1. a (001) superlattice of anatase TiO2 and SnO2, 5 and 1 cation planes in turn, stress-free, space group I-4m2: r²SCAN+rVV10 (remark: not checked against measurements) CN_eff(Sn) 5.7, maximum tin offset with respect to its site in the ideal structure 0.00 angstrom, maximum oxygen offset with respect to its site in the ideal structure 0.17 angstrom